Calculated properties

formula & symmetry & case & method & remark & result \\
\hline
Co(CH₂CHCH₂)(CO)₂ on the mixed cobalt/silicon-terminated CoSi₂ (110) surface & - & - & rev-vdW-DF2 & this method missed its lab check & formation energy taking Co(s), CH₄(g), H₂O(g) and H₂(g) as the reference states 4.82 eV \\
gaseous MnH & - & name: manganese monohydride & CCSD(T)//ωB97X-D3(BJ) & a ground state's spin is unsure & adiabatic electron affinity (AEA) 0.81 eV \\
alpha-cristobalite SiO₂ (101) surface carrying 4.9 × 10¹⁴ single silanols/cm² & - & band of the antisymmetric C-H stretch of CH3 bonded to N (the lower in wavenumber of 2 such; 7 modes per cell) at the reacting site before the step O-Mo(NMe2)3* → O-MoH(NMe2)2* + MeN=CH2 (earlier: Mo(NMe2)4 binds at O-H and loses NMe2 as HNMe2), 1.6 nm² surface cell & r²SCAN+rVV10 & such values missed their lab check in r2SCAN+rVV10 & lower end of the band's harmonic frequency range 3000 1/cm; max. harmonic freq. in the band 3048 1/cm \\
zinc-blende ZnS & F-43m & sulfur-site vacancy, charge 0, atom: S with 4 Zn at 2.26 to 2.36 Å, 3.8 Å from the defect & PBEsol ΔSCF on r²SCAN geometries & such values missed their lab check, which had only other elements & S 2p core-level binding energy shift from the defect-free crystal 0.18 eV \\